{"compound": "monoclinic Zn₂Ge₃O₈", "space_group": "C2/m", "method": "MACE-MPA-0 (machine-learned potential)", "lowest optical-branch frequency at the BZ center (negative for an imaginary mode) [cm⁻¹]": 120.6}
{"compound": "hexagonal Ti₂CSb", "space_group": "P6₃/mmc", "method": "DFT (PBEsol)", "lowest optical-branch frequency at the BZ center (negative for an imaginary mode) [cm⁻¹]": 80.18}